First-principles data

| crystal | symmetry | functional | theoretical E_g^dir [eV] | expt. |
|---|---|---|---|---|
| θ-Al₂O₃ | C2/m, no. 12 | BLYP | 4.846 | Al2O3 (α (corundum), R-3c): band gap = 9.0 eV (approximate value) |
| Na₃AsS₄ | I4̄3m, no. 217 | HSE06@PBE | 2.522 | - |